Compound  Space group  Case  Functional  Result
La2Ir3Si  R-3m  -  PBE  ΔEf -0.8 eV per atom
Ti6RhIr  P2/m  no spin  PBE  average volume per atom 16 Å3/atom
orthorhombic Li4Eu3Sb4  Immm  -  r2SCAN  density ρ 5.92 g/cc; E_hull (compound itself excluded from the hull) -4 meV per atom; cohesive energy Ec 3.14 eV per atom; DOS(EF) 0.35 per eV per atom
SmRh2In  Fm-3m  -  PBE  ΔEf -0.6 eV per atom